{"compound": "SnPtTe4 (tin platinum telluride)", "system": "atomically thin sheet, +2.4% biaxial strain in its plane", "method": "RPBE", "electron affinity (EA) [eV]": 4.8}
{"compound": "intermetallic FeIr", "space_group": "R-3m", "system": "+3% biaxial strain in the (0001) plane, other dimensions held", "method": "DFT-PBE", "largest atomic spin magnetic moment [μB]": 2.773}
{"compound": "In3AlN4 (indium aluminum nitride)", "space_group": "P3m1", "method": "SevenNet-l3i5 (machine-learned potential)", "formation energy [eV per atom]": -0.2}
{"compound": "WMoTe4", "space_group": "P-6m2", "system": "at 2 GPa", "method": "rev-vdW-DF2", "calculated smallest valence-to-conduction band gap at the same k-point [eV]": 0.946}